[r2SCAN+rVV10] amorphous Hf77Si23 oxynitride with 25% N (remark: a learned potential made the glass; this method failed its lab check; its conductivities tend to be low): Allen-Feldman thermal conductivity (100 K) = 0.360 W/(m K), Allen-Feldman thermal conductivity (150 K) = 0.493 W/(m K), Allen-Feldman thermal conductivity (200 K) = 0.596 W/(m K), Allen-Feldman thermal conductivity (250 K) = 0.674 W/(m K), Allen-Feldman thermal conductivity (400 K) = 0.808 W/(m K), Allen-Feldman thermal conductivity (500 K) = 0.851 W/(m K)
[r2SCAN+rVV10] amorphous Pb46W40Te14 oxide (remark: a learned potential made the glass; the cells have voids; this method failed its lab check; its conductivities tend to be low): Allen-Feldman thermal conductivity (600 K) = 0.427 W/(m K)
[r2SCAN+rVV10] amorphous Ta2O5-TiO2 (41.3 mol% TiO2, balance Ta2O5) (remark: a learned potential made the glass; this method failed its lab check; its conductivities tend to be low): Allen-Feldman thermal conductivity (600 K) = 0.901 W/(m K)
[r2SCAN+rVV10] amorphous SiO2-B2O3-ZrO2 (19 mol% ZrO2 and 11.7 mol% B2O3, balance SiO2) (remark: a learned potential made the glass; this method failed its lab check; its conductivities tend to be low): Allen-Feldman thermal conductivity (100 K) = 0.383 W/(m K), Allen-Feldman thermal conductivity (150 K) = 0.515 W/(m K), Allen-Feldman thermal conductivity (200 K) = 0.607 W/(m K), Allen-Feldman thermal conductivity (250 K) = 0.673 W/(m K), Allen-Feldman thermal conductivity (400 K) = 0.793 W/(m K), Allen-Feldman thermal conductivity (500 K) = 0.838 W/(m K)
[r2SCAN+rVV10] amorphous ZnO-GeO2-WO3 (20 mol% GeO2 and 20 mol% WO3, balance ZnO) (remark: a learned potential made the glass; this method failed its lab check; its conductivities tend to be low): Allen-Feldman thermal conductivity (100 K) = 0.391 W/(m K), Allen-Feldman thermal conductivity (150 K) = 0.494 W/(m K), Allen-Feldman thermal conductivity (200 K) = 0.558 W/(m K), Allen-Feldman thermal conductivity (250 K) = 0.602 W/(m K), Allen-Feldman thermal conductivity (400 K) = 0.673 W/(m K), Allen-Feldman thermal conductivity (500 K) = 0.696 W/(m K)
[r2SCAN+rVV10] amorphous Al2O3-P2O5-SiO2 (30.5 mol% SiO2 and 19.5 mol% P2O5, balance Al2O3) (remark: a learned potential made the glass; this method failed its lab check; its conductivities tend to be low): Allen-Feldman thermal conductivity (100 K) = 0.473 W/(m K), Allen-Feldman thermal conductivity (150 K) = 0.682 W/(m K), Allen-Feldman thermal conductivity (200 K) = 0.834 W/(m K), Allen-Feldman thermal conductivity (250 K) = 0.944 W/(m K), Allen-Feldman thermal conductivity (400 K) = 1.13 W/(m K), Allen-Feldman thermal conductivity (500 K) = 1.20 W/(m K)
[r2SCAN+rVV10] amorphous La2O3-Al2O3 (48 mol% Al2O3, balance La2O3) (remark: a learned potential made the glass; this method failed its lab check; its conductivities tend to be low): Allen-Feldman thermal conductivity (100 K) = 0.395 W/(m K), Allen-Feldman thermal conductivity (150 K) = 0.546 W/(m K), Allen-Feldman thermal conductivity (200 K) = 0.652 W/(m K), Allen-Feldman thermal conductivity (250 K) = 0.726 W/(m K), Allen-Feldman thermal conductivity (400 K) = 0.842 W/(m K), Allen-Feldman thermal conductivity (500 K) = 0.878 W/(m K)
[r2SCAN+rVV10] amorphous Sn48Ge20In16Zn16 oxide (remark: a learned potential made the glass; this method failed its lab check; its conductivities tend to be low): Allen-Feldman thermal conductivity (600 K) = 0.884 W/(m K)
[r2SCAN+rVV10] amorphous Si95Zr5 oxynitride with 95% N (remark: a learned potential made the glass; this method failed its lab check; its conductivities tend to be low): Allen-Feldman thermal conductivity (600 K) = 1.70 W/(m K)
[r2SCAN+rVV10] amorphous Ta0.92Nb0.08O2.5 (remark: a learned potential made the glass; this method failed its lab check; its conductivities tend to be low): Allen-Feldman thermal conductivity (600 K) = 0.765 W/(m K)
[r2SCAN+rVV10] amorphous Si0.7Ca0.24Ba0.06O0.41N0.86 (remark: a learned potential made the glass; this method failed its lab check; its conductivities tend to be low): Allen-Feldman thermal conductivity (600 K) = 1.16 W/(m K)
[r2SCAN+rVV10] amorphous Al2O3/SiO2-doped HfO2 (15.6 mol% Al2O3 and 9.2 mol% SiO2) (remark: a learned potential made the glass; this method failed its lab check; its conductivities tend to be low): Allen-Feldman thermal conductivity (100 K) = 0.381 W/(m K), Allen-Feldman thermal conductivity (150 K) = 0.540 W/(m K), Allen-Feldman thermal conductivity (200 K) = 0.665 W/(m K), Allen-Feldman thermal conductivity (250 K) = 0.758 W/(m K), Allen-Feldman thermal conductivity (400 K) = 0.915 W/(m K), Allen-Feldman thermal conductivity (500 K) = 0.965 W/(m K)